Computed values

[PBEsol] SSbSc₂ (space group R3̄m) (remark: without LO-TO splitting): highest zone-center phonon = 309 cm-1
[r2SCAN+D3(BJ)] C₈H₆I₄ (space group P1̄), at 6 GPa (remark: without LO-TO splitting): highest zone-center phonon = 3206 cm-1
[MACE-MPA-0 (machine-learned potential)] Fe₂MnNi₄Pt (space group P4/mmm) (remark: without LO-TO splitting): highest zone-center phonon = 257 cm-1
[PBEsol] CdS₄Zn (space group P2₁/c) (remark: without LO-TO splitting): highest zone-center phonon = 486 cm-1
[MACE-MPA-0 (machine-learned potential)] Al₂CoNi (space group P4/mmm) (remark: without LO-TO splitting): highest zone-center phonon = 368 cm-1
[PET-OMat-S (machine-learned potential)] Lu6ZnAl5 (space group Cmmm) (remark: without LO-TO splitting): highest zone-center phonon = 261 cm-1
[PBEsol] Pt4GeTe5 (space group R-3m) (remark: without LO-TO splitting): highest zone-center phonon = 147 cm-1
[SevenNet-l3i5 (machine-learned potential)] GaHNaSb (space group P6₃mc) (remark: without LO-TO splitting): highest zone-center phonon = 1235 cm-1
[MACE-MPA-0 (machine-learned potential)] Ag4Cd2Sn2SOTe6 (space group Cm) (remark: without LO-TO splitting): highest zone-center phonon = 420 cm-1
[rev-vdW-DF2] BrLiO₂ (space group P4₂/ncm) (remark: without LO-TO splitting): highest zone-center phonon = 685 cm-1
[CHGNet 0.3.0+D3(BJ) (machine-learned potential)] Sc3Ga3WO12 (space group R3) (remark: without LO-TO splitting): highest zone-center phonon = 824 cm-1
[SevenNet-l3i5 (machine-learned potential)] TiSSe, sheet, +2% uniaxial strain in its plane, at right angles to a shortest lattice vector (remark: without LO-TO splitting): highest zone-center phonon = 349 cm-1
[PET-OMAD-S+D3(BJ) (machine-learned potential)] InLaSe₃ (space group R3m) (remark: without LO-TO splitting): highest zone-center phonon = 235 cm-1
[PBEsol] Sc3As2S (space group P-3m1) (remark: without LO-TO splitting): highest zone-center phonon = 304 cm-1
[GAM] CdZn₇ (space group Fm3̄m) (remark: without LO-TO splitting): highest zone-center phonon = 200 cm-1
[HSE06] La3In2Ga (space group P-3m1) (remark: without LO-TO splitting): highest zone-center phonon = 147 cm-1
[r2SCAN+D3(BJ)] alpha-tetrathiafulvalene (C6H4S4) (space group P21/c) (remark: without LO-TO splitting): highest zone-center phonon = 3225 cm-1
[SevenNet-l3i5 (machine-learned potential)] CrIr₄ (space group I4/m) (remark: without LO-TO splitting): highest zone-center phonon = 237 cm-1
[PBEsol] CoCuP (space group F4̄3m) (remark: without LO-TO splitting): highest zone-center phonon = 365 cm-1
[LDA] arsenic trichloride (space group R3̄) (remark: without LO-TO splitting): highest zone-center phonon = 360 cm-1
[SevenNet-l3i5 (machine-learned potential)] P₄PdSn₃ (space group I4̄2m) (remark: without LO-TO splitting): highest zone-center phonon = 281 cm-1
[LDA] As₂OPb₄ (space group I4mm) (remark: without LO-TO splitting): highest zone-center phonon = 306 cm-1
[PET-OMat-S (machine-learned potential)] Ag2GeSiTe4 (space group Fmm2) (remark: without LO-TO splitting): highest zone-center phonon = 330 cm-1
[MACE-MPA-0 (machine-learned potential)] C₅Si₃Zr₂ (space group I4̄m2) (remark: without LO-TO splitting): highest zone-center phonon = 697 cm-1
[MACE-MPA-0 (machine-learned potential)] NaO₉Pb₃Ta₂ (space group P3̄m1) (remark: without LO-TO splitting): highest zone-center phonon = 798 cm-1
[rev-vdW-DF2] Br₂ISc (space group C2/m) (remark: without LO-TO splitting): highest zone-center phonon = 278 cm-1
[PBEsol] Co₃Fe₂MnNi₂ (space group Cmmm) (remark: not the ground state; without LO-TO splitting): highest zone-center phonon = 298 cm-1
[optB88-vdW] C₂H₈IN (space group C2/m), at 4.5 GPa (remark: without LO-TO splitting): highest zone-center phonon = 3056 cm-1
[MACE-MPA-0 (machine-learned potential)] N₃Sr₃V (space group Cmcm) (remark: without LO-TO splitting): highest zone-center phonon = 699 cm-1
[PBEsol] Ca3Mg2Au2P4 (space group P-3m1) (remark: without LO-TO splitting): highest zone-center phonon = 324 cm-1
[MACE-MPA-0 (machine-learned potential)] AsMo₂N (space group Pmm2) (remark: without LO-TO splitting): highest zone-center phonon = 549 cm-1
[SevenNet-l3i5 (machine-learned potential)] AlInNi₂Ta₂ (space group P4̄m2) (remark: without LO-TO splitting): highest zone-center phonon = 279 cm-1